DFT results

compound & case & method & remark & charge-transition level (+3/0) above the valence band edge of bixbyite In$_{2}$O$_{3}$ [eV] \\
\hline
N on O's site with added H near the interface of amorphous Al2O3 on bixbyite In2O3(001) & 7.2 Å into the bixbyite In2O3 from interface 1 & HISS & one site in one model; the passivant doesn't stay bonded at the defect; the same calculation in HSE06 missed its lab check & 1.72 \\